DFT results

DFT (r2SCAN) gives CsBe4P3 (P4/mmm, No. 123) (remark: doubtful) an electron effective mass of 0.36 m₀.
DFT (r2SCAN) gives BeAg2GeSe4 (I-42m, No. 121) (remark: doubtful: the gap is so narrow that the bands may be inverted) an electron effective mass of 0.08 m₀.
hybrid DFT (HSE06) gives Sr4SnTe5 (R-3m, No. 166) an electron effective mass of 0.27 m₀.
DFT-LDA predicts that TlGaAl3As5 (Imm2, No. 44) has an electron effective mass of 0.05 m₀.
WC gives Sr2CaTe3 (P-3m1, No. 164) an electron effective mass of 0.35 m₀.
DFT (r2SCAN) gives HgZn4Te5 (I-4m2, No. 119) an electron effective mass of 0.09 m₀.
DFT (r2SCAN) predicts that Na2BaS2 (P-3m1) has an electron effective mass of 0.68 m₀.
DFT (PBEsol) predicts that MgCd2ZnS4 (Pmm2, No. 25) has an electron effective mass of 0.17 m₀.
DFT (PBEsol) gives CdAsS2Br (C2/m, No. 12) an electron effective mass of 0.32 m₀.
SCAN+rVV10 gives CsRb2As (Fm-3m, No. 225) an electron effective mass of 0.17 m₀.
r²SCAN+D3(BJ) predicts that CaAgSCl (R-3m, No. 166) has an electron effective mass of 0.50 m₀.
vdW-DF-C09 gives TiSe2Br2 (C2/m, No. 12) an electron effective mass of 0.65 m₀.